Calculated properties

YTiCu2Pd4 in Pmm2, orthorhombic by LDA (remark: doubtful: it includes the strain energy of another functional's geometry) -> ΔH_mix relative to YTiPd6 (Pmm2) and YTiCu6 (Pmm2) -40.26 meV atom⁻¹